[r²SCAN] C1 Hf3 N2 (1 1 0) [#139], thickness t = 11.4 Å: surface energy = 1.7 J/m²
[r²SCAN] C49-TiSi2 (1 0 0), thickness t = 3.5 Å (remark: doubtful: it includes the strain energy of another functional's geometry): surface energy = 2.2 J/m²
[LDA] As1 Bi1 Ga2 (11-20) [#160], thickness t = 8.4 Å: surface energy = 0.5 J/m²
[PET-OMat-S (machine-learned potential)] C1 Ge1 Si1 Sn1 (11-20) [#156], thickness t = 7.4 Å: surface energy = 0.8 J/m²
[GGA-PBEsol] WCoCuAl [P4mm], (110) surface, 5.9 Å film: surface energy = 2.6 J/m²
[PBE+D3] ordered InAs0.8Sb0.2 (1 0 0) [#119], thickness t = 6.6 Å (remark: doubtful: it includes the strain energy of another functional's geometry): surface energy = 0.6 J/m²
[PBE+D3] Cu3 Sn1 (0001) [#194], thickness t = 8.6 Å (remark: doubtful: it includes the strain energy of another functional's geometry): surface energy = 1.4 J/m²
[LDA] bct In (1 0 0), thickness t = 11.5 Å: surface energy = 0.6 J/m² [experimental value: In (I4/mmm): mean surface energy = 0.674 J/m² (high temperature, near melting point)]
[PET-OMat-S (machine-learned potential)] Au1 Ni2 Sn1 (0 0 1) [#63], thickness t = 4.3 Å: surface energy = 1.0 J/m²
[PET-MAD-S 1.6 (machine-learned potential)] Ga5P2As2Sb [Imm2], (100) surface, 8.0 Å film: surface energy = 0.7 J/m²
[PET-MAD-S 1.6 (machine-learned potential)] Ag1 Al2 Cu1 (1 0 0) [#44], thickness t = 7.3 Å: surface energy = 1.2 J/m²
[LDA] alpha-GeTe (11-20) [#160], thickness t = 8.4 Å (remark: doubtful: it includes the strain energy of another functional's geometry): surface energy = 0.5 J/m²
[LDA] Al (0 0 1), thickness t = 6.1 Å (remark: doubtful: it includes the strain energy of another functional's geometry): surface energy = 1.2 J/m² [experimental value: Al (Fm-3m): mean surface energy = 1.08 J/m² (at the melting point)]
[GGA-PBE] CsCl-type RuSi (1 1 0), thickness t = 12.3 Å (remark: doubtful: it includes the strain energy of another functional's geometry): surface energy = 1.5 J/m²
[LDA] As1 K1 Na2 O4 (1 0 0) [#121], thickness t = 5.7 Å (remark: doubtful: it includes the strain energy of another functional's geometry): surface energy = 0.6 J/m²
[GGA-PBE] wurtzite InP (10-10), thickness t = 3.6 Å: surface energy = 0.4 J/m² [experimental value: InP (F-43m): surface energy = 0.86 J/m² ((110) face, fracture surface energy)]